Task: estimate the r²SCAN+U result for KCoFe(PO4)2 (P21/c).
Answer: V_zz(K) -0.88 ×10²¹ V/m², electric field gradient asymmetry η at the potassium nucleus 0.76, magnitude of C_Q(K) 1.28 MHz, highest zero-field quadrupole resonance frequency of the K nuclei 0.698 MHz, V_zz(Co) 9.39 ×10²¹ V/m² and electric field gradient asymmetry η at the cobalt nucleus 0.31

Q: What does r²SCAN+rVV10 give for SnAu2BaSeS3 (P1)?
A: The V_zz(Ba) is -6.21 ×10²¹ V/m², the electric field gradient asymmetry η at the barium nucleus is 0.75, the magnitude of C_Q(Ba) is 35.5 MHz, the highest zero-field quadrupole resonance frequency of the Ba nuclei is 19.3 MHz, the V_zz(Sn) is -1.74 ×10²¹ V/m² and the electric field gradient asymmetry η at the tin nucleus is 0.93.

Q: What does r2SCAN meta-GGA give for V3Ag2PoS6 (P-62m)?
A: The V_zz(Ag) is -8.51 ×10²¹ V/m², the electric field gradient asymmetry η at the silver nucleus is 0.03, the V_zz(V) is -4.66 ×10²¹ V/m², the electric field gradient asymmetry η at the vanadium nucleus is 0.56, the magnitude of C_Q(V) is 5.85 MHz and the highest zero-field quadrupole resonance frequency of the V nuclei is 1.21 MHz.

Q: What does r2SCAN meta-GGA give for Pd3Zn3Al (R-3m)?
A: The V_zz(Pd) is 6.80 ×10²¹ V/m², the electric field gradient asymmetry η at the palladium nucleus is 0.26, the magnitude of C_Q(Pd) is 109 MHz, the highest zero-field quadrupole resonance frequency of the Pd nuclei is 32.1 MHz, the V_zz(Zn) is 6.86 ×10²¹ V/m² and the electric field gradient asymmetry η at the zinc nucleus is 0.03.

Q: What does r2SCAN meta-GGA give for ordered FeGa0.5Al0.5 (I4/mmm)?
A: The V_zz(Al) is 0.75 ×10²¹ V/m², the electric field gradient asymmetry η at the aluminum nucleus is 0.00, the magnitude of C_Q(Al) is 2.67 MHz and the highest zero-field quadrupole resonance frequency of the Al nuclei is 0.800 MHz.

Q: What does r2SCAN meta-GGA give for CaFe2Ge3 (Cmcm)?
A: The V_zz(Ca) is -0.50 ×10²¹ V/m², the electric field gradient asymmetry η at the calcium nucleus is 0.83, the magnitude of C_Q(Ca) is 0.495 MHz, the highest zero-field quadrupole resonance frequency of the Ca nuclei is 0.098 MHz, the V_zz(Fe) is -1.17 ×10²¹ V/m² and the electric field gradient asymmetry η at the iron nucleus is 0.03.

Q: What does r2SCAN meta-GGA give for ReAmRa2O6 (Fm-3m)?
A: The V_zz(Ra) is 4.03 ×10²¹ V/m², the electric field gradient asymmetry η at the radium nucleus is 0.00, the V_zz(O) is 4.31 ×10²¹ V/m², the electric field gradient asymmetry η at the oxygen nucleus is 0.00, the magnitude of C_Q(O) is 2.67 MHz and the highest zero-field quadrupole resonance frequency of the O nuclei is 0.800 MHz.

Task: estimate the r²SCAN+rVV10 result for Cd2BaAsP (P3m1).
Answer: V_zz(Ba) -1.86 ×10²¹ V/m², electric field gradient asymmetry η at the barium nucleus 0.00, magnitude of C_Q(Ba) 10.6 MHz, highest zero-field quadrupole resonance frequency of the Ba nuclei 5.32 MHz, V_zz(As) -0.98 ×10²¹ V/m² and electric field gradient asymmetry η at the arsenic nucleus 0.00

Task: estimate the r2SCAN meta-GGA result for TcAcPO (P4/nmm).
Answer: V_zz(Ac) -0.23 ×10²¹ V/m², electric field gradient asymmetry η at the actinium nucleus 0.00, V_zz(Tc) 12.6 ×10²¹ V/m², electric field gradient asymmetry η at the technetium nucleus 0.00, magnitude of C_Q(Tc) 39.2 MHz and highest zero-field quadrupole resonance frequency of the Tc nuclei 6.54 MHz

Task: estimate the r2SCAN meta-GGA result for ZnAg4Mg2 (Cmmm).
Answer: V_zz(Mg) 1.12 ×10²¹ V/m², electric field gradient asymmetry η at the magnesium nucleus 0.42, magnitude of C_Q(Mg) 5.41 MHz, highest zero-field quadrupole resonance frequency of the Mg nuclei 1.57 MHz, V_zz(Zn) -0.61 ×10²¹ V/m² and electric field gradient asymmetry η at the zinc nucleus 0.46

Task: estimate the r2SCAN meta-GGA result for Ni4Mg8Y (I4/mmm).
Answer: V_zz(Y) 2.62 ×10²¹ V/m², electric field gradient asymmetry η at the yttrium nucleus 0.00, V_zz(Ni) -3.22 ×10²¹ V/m², electric field gradient asymmetry η at the nickel nucleus 0.35, magnitude of C_Q(Ni) 12.6 MHz and highest zero-field quadrupole resonance frequency of the Ni nuclei 6.43 MHz

Task: estimate the r2SCAN meta-GGA result for GaIn3Pd4Sr2 (P-4m2).
Answer: V_zz(Sr) -0.46 ×10²¹ V/m², electric field gradient asymmetry η at the strontium nucleus 0.17, magnitude of C_Q(Sr) 3.41 MHz, highest zero-field quadrupole resonance frequency of the Sr nuclei 0.567 MHz, V_zz(Ga) 2.97 ×10²¹ V/m² and electric field gradient asymmetry η at the gallium nucleus 0.00

Task: estimate the r2SCAN meta-GGA result for InPdBa (P2_13).
Answer: V_zz(Ba) 0.26 ×10²¹ V/m², electric field gradient asymmetry η at the barium nucleus 0.00, magnitude of C_Q(Ba) 1.47 MHz, highest zero-field quadrupole resonance frequency of the Ba nuclei 0.737 MHz, V_zz(Pd) 9.61 ×10²¹ V/m² and electric field gradient asymmetry η at the palladium nucleus 0.00

Q: What does r2SCAN meta-GGA give for ordered LaSn0.5Si0.5 (Amm2)?
A: The V_zz(Sn) is -16.1 ×10²¹ V/m², the electric field gradient asymmetry η at the tin nucleus is 0.46, the V_zz(Si) is -3.55 ×10²¹ V/m² and the electric field gradient asymmetry η at the silicon nucleus is 0.65.

Task: estimate the r²SCAN+U+rVV10 result for CdMnIn2Cl6 (R-3).
Answer: V_zz(Cd) 1.29 ×10²¹ V/m², electric field gradient asymmetry η at the cadmium nucleus 0.04, V_zz(Mn) 0.36 ×10²¹ V/m², electric field gradient asymmetry η at the manganese nucleus 0.02, magnitude of C_Q(Mn) 2.89 MHz and highest zero-field quadrupole resonance frequency of the Mn nuclei 0.866 MHz

Task: estimate the r²SCAN+U result for PdFeKO4 (P2/m).
Answer: V_zz(K) -4.98 ×10²¹ V/m², electric field gradient asymmetry η at the potassium nucleus 0.49, magnitude of C_Q(K) 7.27 MHz, highest zero-field quadrupole resonance frequency of the K nuclei 3.78 MHz, V_zz(Fe) 4.58 ×10²¹ V/m² and electric field gradient asymmetry η at the iron nucleus 0.17

Task: estimate the r2SCAN meta-GGA result for TlAlB2O6 (R-3).
Answer: V_zz(Tl) -8.02 ×10²¹ V/m², electric field gradient asymmetry η at the thallium nucleus 0.00, V_zz(Al) -0.178 ×10²¹ V/m², electric field gradient asymmetry η at the aluminum nucleus 0.00, magnitude of C_Q(Al) 0.630 MHz and highest zero-field quadrupole resonance frequency of the Al nuclei 0.189 MHz

Q: What does r²SCAN+rVV10 give for ReRb2Br4F2 (C2/m)?
A: The V_zz(Rb) is -2.43 ×10²¹ V/m², the electric field gradient asymmetry η at the rubidium nucleus is 0.84, the magnitude of C_Q(Rb) is 7.86 MHz, the highest zero-field quadrupole resonance frequency of the Rb nuclei is 4.37 MHz, the V_zz(Re) is -24.1 ×10²¹ V/m² and the electric field gradient asymmetry η at the rhenium nucleus is 0.03.

Q: What does r2SCAN meta-GGA give for WCa3N3 (Cmcm)?
A: The V_zz(W) is 62.4 ×10²¹ V/m² and the electric field gradient asymmetry η at the tungsten nucleus is 0.66.

Q: What does r²SCAN+U give for LaMnAl11O19 (P63mc)?
A: The V_zz(La) is -11.1 ×10²¹ V/m², the electric field gradient asymmetry η at the lanthanum nucleus is 0.00, the magnitude of C_Q(La) is 55.1 MHz, the highest zero-field quadrupole resonance frequency of the La nuclei is 11.8 MHz, the V_zz(Mn) is 0.154 ×10²¹ V/m² and the electric field gradient asymmetry η at the manganese nucleus is 0.06.

Q: What does r²SCAN+U+rVV10 give for Cs2NaCrBr6 (P-3m1)?
A: The V_zz(Br) is 25.1 ×10²¹ V/m², the electric field gradient asymmetry η at the bromine nucleus is 0.12, the magnitude of C_Q(Br) is 187 MHz and the highest zero-field quadrupole resonance frequency of the Br nuclei is 93.9 MHz.

Task: estimate the r²SCAN+rVV10 result for K2CdSb2 (C2/m).
Answer: V_zz(Cd) -7.15 ×10²¹ V/m² and electric field gradient asymmetry η at the cadmium nucleus 0.07

Task: estimate the r²SCAN+U result for NiBa2O4 (I4/mmm).
Answer: V_zz(Ba) 2.45 ×10²¹ V/m², electric field gradient asymmetry η at the barium nucleus 0.00, magnitude of C_Q(Ba) 14.0 MHz, highest zero-field quadrupole resonance frequency of the Ba nuclei 6.99 MHz, V_zz(Ni) -4.27 ×10²¹ V/m² and electric field gradient asymmetry η at the nickel nucleus 0.00

Task: estimate the r2SCAN meta-GGA result for SnPt6Ba2Si (C2/m).
Answer: V_zz(Si) -3.31 ×10²¹ V/m² and electric field gradient asymmetry η at the silicon nucleus 0.32

Q: What does r2SCAN meta-GGA give for Pr4C2Cl5 (Immm)?
A: The V_zz(C) is -2.30 ×10²¹ V/m² and the electric field gradient asymmetry η at the carbon nucleus is 0.25.

Q: What does r2SCAN meta-GGA give for Y8C3OSe3 (R-3m)?
A: The V_zz(C) is -0.39 ×10²¹ V/m², the electric field gradient asymmetry η at the carbon nucleus is 0.52, the V_zz(O) is -0.39 ×10²¹ V/m², the electric field gradient asymmetry η at the oxygen nucleus is 0.00, the magnitude of C_Q(O) is 0.239 MHz and the highest zero-field quadrupole resonance frequency of the O nuclei is 0.072 MHz.

Task: estimate the r2SCAN meta-GGA result for FeNb6As2 (P-62m).
Answer: V_zz(Fe) 0.10 ×10²¹ V/m², electric field gradient asymmetry η at the iron nucleus 0.00, V_zz(As) 1.32 ×10²¹ V/m², electric field gradient asymmetry η at the arsenic nucleus 0.00, magnitude of C_Q(As) 9.92 MHz and highest zero-field quadrupole resonance frequency of the As nuclei 4.96 MHz

Task: estimate the r²SCAN+rVV10 result for ZnCoLa2Sb (P4/mmm).
Answer: V_zz(Sb) 1.31 ×10²¹ V/m², electric field gradient asymmetry η at the antimony nucleus 0.00, magnitude of C_Q(Sb) 17.2 MHz and highest zero-field quadrupole resonance frequency of the Sb nuclei 5.17 MHz

Task: estimate the r2SCAN meta-GGA result for europium chlorapatite (Eu5P3O12Cl).
Answer: V_zz(P) 0.65 ×10²¹ V/m², electric field gradient asymmetry η at the phosphorus nucleus 0.13, V_zz(Cl) 2.65 ×10²¹ V/m², electric field gradient asymmetry η at the chlorine nucleus 0.00, magnitude of C_Q(Cl) 5.24 MHz and highest zero-field quadrupole resonance frequency of the Cl nuclei 2.62 MHz

Q: What does r2SCAN meta-GGA give for Ac2RaF8 (C2/m)?
A: The V_zz(Ra) is 14.9 ×10²¹ V/m², the electric field gradient asymmetry η at the radium nucleus is 0.19, the V_zz(Ac) is 21.6 ×10²¹ V/m² and the electric field gradient asymmetry η at the actinium nucleus is 0.32.

Task: estimate the r²SCAN+U result for TlNpO5P (C2/c).
Answer: V_zz(Tl) -16.4 ×10²¹ V/m², electric field gradient asymmetry η at the thallium nucleus 0.68, V_zz(P) 0.75 ×10²¹ V/m² and electric field gradient asymmetry η at the phosphorus nucleus 0.14

Q: What does r2SCAN meta-GGA give for La3Ni6Rh2Pt (R-3m)?
A: The V_zz(Ni) is 3.11 ×10²¹ V/m², the electric field gradient asymmetry η at the nickel nucleus is 0.61, the magnitude of C_Q(Ni) is 12.2 MHz, the highest zero-field quadrupole resonance frequency of the Ni nuclei is 6.46 MHz, the V_zz(Rh) is -5.17 ×10²¹ V/m² and the electric field gradient asymmetry η at the rhodium nucleus is 0.00.